Calculated properties

crystal & symmetry & case & method & remark & result \\
\hline
orthorhombic Sb2S3 & - & substitutional chromium impurity at the antimony site (Cr_Sb), 4c site, 5 S neighbors, mean distance 2.70 Å, chemical potentials giving the lowest formation energy: Δμ(Cr) = -1.99 eV, Δμ(Sb) = 0 eV (elemental references) & r2SCAN+rVV10 with HSE06 band edges & a lower state may be missing; not checked against measurements & formation energy in the -2 charge state with the Fermi level at the valence band maximum 4.25 eV \\
Ge4SeS3 & P-1 & Si on S's site, an ordered alloy, on the 2i site with 3 Ge neighbours at a mean 2.44 Å, in the growth that favours it most, with chemical potentials relative to the elements of -1.06 eV for Si and -0.6 eV for S & r2SCAN+rVV10 with HSE06 band edges & not checked against measurements & formation energy in the +4 charge state with the Fermi level at the valence band maximum 2.53 eV; formation energy in the +3 charge state with the Fermi level at the valence band maximum 2.69 eV; formation energy in the +2 charge state with the Fermi level at the valence band maximum 2.66 eV; formation energy in the +1 charge state with the Fermi level at the valence band maximum 3.04 eV; formation energy in the 0 charge state with the Fermi level at the valence band maximum 3.21 eV; formation energy in the -1 charge state with the Fermi level at the valence band maximum 3.81 eV \\
MgZn7Se8 & F-43m & Re on Zn's site, an ordered alloy, on the 4b site with 4 Se neighbours at a mean 2.47 Å, with chemical potentials relative to the elements of 0 eV for Re and 0 eV for Zn & r2SCAN with HSE06 band edges & the defect may not keep this charge in a larger cell; an unsure finite-size correction; not checked against measurements & formation energy in the +4 charge state with the Fermi level at the valence band maximum 2.91 eV \\
cristobalite-like GeSe2 & I-42d, #122 & substitutional gold impurity at the germanium site (Au_Ge), best-case growth conditions for incorporation, μ_Au = -0.18 eV and μ_Ge = -0.9 eV with the elemental standard states as zero & r2SCAN+rVV10 with HSE06 band edges & not checked against measurements & formation energy in the -3 charge state with the Fermi level at the valence band maximum 6.53 eV; formation energy for E_F in the middle of the band gap 1.39 eV \\
α-As2Te3 & C2/m & Rh on As's site, on the 4i site with 6 Te neighbours at a mean 2.87 Å, in the growth that favours it most, with chemical potentials relative to the elements of -1.93 eV for Rh and -0.02 eV for As & r2SCAN+rVV10 with HSE06 band edges & not checked against measurements & formation energy in the 0 charge state with the Fermi level at the valence band maximum 0.71 eV \\
rhombohedral Pb2ZrTiO6 & R3m, #160 & iron interstitial defect (Fe_i), at the chemical-potential limit giving the lowest formation energy, Δμ(Fe) = -0.53 eV (elemental reference) & r2SCAN with HSE06 band edges & a lower state may be missing; an unsure finite-size correction; not checked against measurements & formation energy in the +5 charge state with the Fermi level at the valence band maximum -6.14 eV \\
hexagonal La2O3 & - & substitutional gold impurity at the lanthanum site (Au_La), best-case growth conditions for incorporation, μ_Au = 0 eV and μ_La = -7.53 eV with the elemental standard states as zero & r2SCAN with HSE06 band edges & not checked against measurements & formation energy in the -3 charge state with the Fermi level at the valence band maximum 11.05 eV; formation energy in the -4 charge state with the Fermi level at the valence band maximum 13.88 eV; formation energy for E_F in the middle of the band gap 0.99 eV \\
cubic ordered Mg0.75Cd0.25Te & P-43m, #215 & substitutional sodium impurity at the cadmium site (Na_Cd), ordered alloy, under the most favorable growth conditions for the defect, Δμ_Na = -1.67 eV and Δμ_Cd = -0.94 eV relative to the elemental phases & r2SCAN+rVV10 with HSE06 band edges + a polaron self-interaction correction & not converged with the cell's size; not checked against measurements & formation energy in the 0 charge state with the Fermi level at the valence band maximum 1.25 eV \\